When the reaction B-N + NH3 → B-NH2 + H-N of one molecule with one B-N bond in Si28B24N54C8H10 model of amorphous SiBCN with 8 at.% hydrogen (reaction at one typical bond 1.45 Å long, with 2 N and 1 C around the attacked boron and 1 B and 2 Si around the outgoing nitrogen, whose remaining bonds lie 104° and 116° from the reacting bond) is calculated with PBE0-D3(BJ) on r2SCAN+rVV10 geometries (remark: the glass is a bond-switching model; this glass's gap and easiest reactions may be those of defects; the attacked bond doesn't fully break), the calculated Γ-point band gap of the cell at the transition state is 4.06 eV and the calculated zone-centre energy gap of the cell at the product geometry is 4.15 eV. We ran ωB97M-V//PBE0-D3(BJ) on the gas-phase reaction Hf(N(CH3)2)4 → HfH(N(CH3)2)3 + CH3NCH2 (remark: not checked against measurements) and found that its enthalpy change for the reaction at 298 K is 186.1 kJ/mol. When an O atom (bonded to 1 Ga and 2 Zn; to 1 Ga and 3 Zn without the defect; 3.75 Å from the defect) at an O vacancy holding two H (charge 0; as two H on metals; the missing O was bonded to 1 Ga and 3 Zn; nearest metals Zn at 2.0 Å, Zn at 2.1 Å, Ga at 2.6 Å, Zn at 2.8 Å and Zn at 3.3 Å) in amorphous multicomponent oxide with In, Ga and Zn cations in a mole ratio of 1:3:6 is calculated with LAK on r2SCAN geometries (remark: such values missed their lab check; a learned potential made the glass), the C_Q(¹⁷O) is 4.79 MHz. When As-for-In substitution in a freestanding monolayer of InSe is calculated with r2SCAN+rVV10 (remark: such values missed their lab check), the trap level E_t − E_v (0/-1) is 2.07 eV, the trap depth E_c − E_t (0/-1) is 0.00 eV, the absolute (0/-1) transition level (vacuum level = 0) is -4.20 eV, the trap level E_t − E_v (-1/-2) is 2.54 eV, the trap depth E_c − E_t (-1/-2) is -0.47 eV and the absolute (-1/-2) transition level (vacuum level = 0) is -3.73 eV. When the aqueous reaction HF + GeH(OH)3 → H2 + GeF(OH)3 (undissociated molecules at 1 mol/L in pure water, no explicit solvent) is calculated with ωB97M-V/C-PCM//B3LYP-D4 (remark: checked against only a few measurements), the reaction Gibbs energy Δ_rG at 25 °C is -42.1 kJ/mol. When O vacancy with added H near the amorphous HfO2/amorphous InGaZn4O7 interface (5.4 angstroms inside the HfO2 (amorphous) from interface 1) is calculated with HISS (remark: one site in one model; shallow levels aren't counted; the passivant doesn't stay bonded at the defect; the defect moves or rebonds away from this site), the stable charge state across the a-InGaZn4O7 band gap is 3 e. When the gas-phase dissociation Sc(vinyl)Cl2⁻ (rearranged) → ScCl2 + C2H3⁻ is calculated with ωB97M-V//ωB97X-D3(BJ) (remark: not checked against measurements; unsure, as CCSD(T) disagrees), the energy change on dissociation at 0 K is 4.09 eV. We ran r2SCAN+rVV10 with HSE06 band edges on the Mg interstitial in gallium antimonide GaSb (remark: a lower state may be missing; a further charge may be stable) and found that its most positive thermodynamically stable charge state is 2 e and its lowest stable charge state is 0.00 e. When a Si dangling bond back-bonded to three Si atoms near the SiO2/Si(001) interface (model 3) (0.8 Å into the Si from interface 2, total charge -1, reaction: Si-H + H in a bond of the channel → bare Si + H2) is calculated with r²SCAN (remark: one path at one site in one model; the bonds that change differ from those named; the reactants have a lower arrangement; the same calculation in HSE06 missed its lab check), the forward barrier height is 0.81 eV. When the hcp Ru(0001) / 3 atomic planes of N-terminated rock-salt TiN(111) / fcc Rh(111) junction (listed from the bottom up, matched at 9:7:9 surface cells, strained by up to 1.4%, each crystal's close-packed rows turned from the last one's by 19° then 19°) is calculated with r²SCAN (remark: this method missed its lab check; an idealized interface; it has moments that may be an artifact), the work of adhesion W_ad between the bottom Ru layer and the TiN is 3.21 J/m^2 and the W_ad between the TiN and the upper Rh is 1.93 J/m^2. When the 12 non-hydroxyl O atoms (those within 4 Å of the defect) at interstitial H (charge +1; as a hydroxyl; nearest metals Zn at 2.5 Å, Zn at 2.5 Å, In at 2.7 Å, Zn at 2.7 Å and In at 3.0 Å) in amorphous multicomponent oxide with In, Ga and Zn cations in a mole ratio of 2:1:3 is calculated with r²SCAN (remark: not checked against measurements; a learned potential made the glass; without the cell's charged background, about 0.2 eV higher per unit of positive charge), the site-averaged initial-state O 1s CLBE shift relative to the same sites without the defect is -0.02 eV. We ran RPBE on the Ta adatom on Al-terminated D022 Al3Ta(101) (ideal cut, lowest-energy termination) (remark: the same calculation in r2SCAN missed its lab check on pure metals' adatoms; its lowest form is Ta on Al's site plus Al adatom; a lower path may exist; this ideal face wouldn't be stable in equilibrium) and found that its hopping barrier along [010] is 1.35 eV, its E_a of diffusion ∥ [010], formation energy included, stoichiometric crystal at 300 °C is 1.50 eV, its transition-state energy relative to the unreconstructed defect for migration along [010] is 0.53 eV, its diffusion barrier E_m perpendicular to [010] is 2.18 eV, its effective diffusion barrier across [010], formation energy plus migration barrier, stoichiometric crystal at 300 °C is 2.34 eV and its E‡ for migration at right angles to [010], relative to the unreconstructed defect configuration is 1.36 eV.